Simulation summary

Compound & Symmetry & Case & Method & Remark & Result \\
\hline
Ge$_{2}$ZrTiO$_{6}$ & R3m, #160 & -1.2% [0001] uniaxial strain & SevenNet-0 (machine-learned potential) & - & volume per atom 13.7 Å³ per atom \\
CuPt-ordered GaAlAs$_{2}$ & - & -1.5% [1$\bar{1}$00] uniaxial strain & HSE06@PBE & - & calculated E$_{g}$^dir 1.311 eV \\
Zn$_{4}$Se$_{3}$Te & Pmm2, #25 & - & PBEsol & - & bulk elastic modulus 61 GPa \\
cadmium metasilicate & R32, #155 & - & PBEsol & - & electron band mass 0.26 m_e \\
L10 PtPd & - & - & RPBE & - & volume per atom 15.7 Å³ per atom \\
VCrMo2N4 & #164 & -1.2% isotropic strain within the (0001) plane & PBE & doubtful & cell length a 2.772 Å; cell parameter along the c axis 10.95 Å; density 7.996 g/cm^3; mean nearest-neighbour distance 2.076 Å; shortest bond length from N to its first coordination sphere 2.036 Å; longest N–neighbour distance in the first coordination sphere 2.172 Å \\
K$_{4}$SbTaO$_{6}$ & P3, #143 & -4.5% strain along [0001], no Poisson relaxation & PBE & - & mean nearest-neighbour distance 2.187 Å; shortest bond length from K to its first coordination sphere 2.541 Å; longest K–neighbour distance in the first coordination sphere 3.563 Å \\
WMoSi$_{4}$ & P2, #3 & - & PBEsol & - & cell length a 6.587 Å; b-axis length 4.578 Å; cell parameter along the c axis 7.928 Å; density 8.171 g/cm^3; mean nearest-neighbour distance 2.556 Å; interaxial angle β in the conventional cell 90.00 ° \\
ScAlP$_{2}$ & R$\bar{3}$m, #166 & - & PET-OMAD-S (machine-learned potential) & - & bulk elastic modulus 104 GPa \\
PtNi$_{4}$Cu$_{5}$ & P4/mmm, #123 & - & PBEsol & without LO-TO splitting & highest-frequency Γ mode without LO–TO splitting 274 cm-1 \\
NaAuTe & Cmcm & on the lattice of AgAuTe & PBEsol & - & lowest q = 0 optical phonon frequency ν$_{opt}$ (minus sign if imaginary) -39.10 cm-1 \\
Bi$_{4}$PO$_{4}$Cl & C2/m, #12 & - & MACE-MPA-0 (machine-learned potential) & - & volume per atom 20.2 Å³ per atom \\